Q: What does Boltzmann equation in r2SCAN give for SrCaO<sub>2</sub> (P4/mmm, #123)?
A: The wave-like tunneling fraction of the lattice thermal conductivity at room temperature calculated with r2SCAN is 4.00 %, the κ<sub>ph</sub> anisotropy ratio (max/min, 300 K, r2SCAN-BTE) is 1.12, the 300 K lattice thermal conductivity (LTC) in the lowest-κ direction from r2SCAN Boltzmann transport calculations is 6.26 W/mK, the mean relative phonon linewidth at room temperature (r2SCAN) is 6.6 % and the orientation-averaged phonon thermal conductivity at room temperature from r²SCAN Boltzmann transport calculations is 6.77 W/mK.